Simulation summary

| formula | space group | system | method | remark | result |
|---|---|---|---|---|---|
| hexagonal V2AlN(11-20) slab | P63/mmc | slab thickness = 4.3 Å | DFT (PBEsol) | - | density of states within about 0.2 eV of the Fermi energy 0.746 states/eV per atom |
| hexagonal Sc3Pd2Al3Si(10-10) slab | P-62m | slab thickness = 12.2 Å | r2SCAN meta-GGA | - | γ_surf 1.61 J/m² |
| orthorhombic palladium monosilicide | - | platinum substitutional on palladium, 1/16 substitution | HSE06 hybrid DFT | - | substitution energy E_sub -0.38 eV |
| Ag2HgGeS3Se | Cm | - | HSE06 hybrid DFT | - | computed E_gap 1.06 eV |
| trigonal TaTi2SiC4 | P3m1 | boron substitutional on carbon (next to 3 Si and 1 Ta), 1/16 substitution | r²SCAN+rVV10 | - | density of states within about 0.4 eV of the Fermi energy 0.227 states/eV per atom |
| tetragonal ordered In0.25Ga0.25Al0.5Sb | P-42m | neutral antimony self-interstitial, 32-atom simulation cell | r2SCAN meta-GGA | doubtful: a label or description may not fit the structure that was computed | largest host-atom relaxation distance 1.895 Å |
| monoclinic CsLiCd3O4 | Cm | - | MACE-MPA-0 (machine-learned potential) | without LO-TO splitting | top zone-centre optical mode 468 1/cm |
| rhombohedral Sn3S4Se2 | R3 | ultrathin sheet, 1L | rVV10 | - | directionally averaged hole effective mass (harmonic mean) 0.590 m0 |